Computed values

* Na<sub>3</sub>CrRh<sub>2</sub>Se<sub>6</sub> (C2/m, #12): DFT (r2SCAN) largest on-site spin moment (sphere-integrated) 2.92 μ_B
* Cs2EuF5 (C2/m): DFT (r2SCAN) average Bader charge of Cs 0.92 e, average Bader charge of Eu 2.26 e, average Bader charge of F -0.82 e